Simulation summary

one added water molecule, intact or split into two hydroxyls, in amorphous Ga-Zn oxide (Ga:Zn = 2:1), at a site beside a void where it rests at charge 0 as a whole molecule, with O bonded to Zn at 2.05 Å
functional: HSE06 (relaxed in HSE06)
remark: a learned potential made the glass; not checked against measurements, and a related check on crystals missed; one site in one model
energy as two hydroxyls less that as the whole molecule: 0.22 eV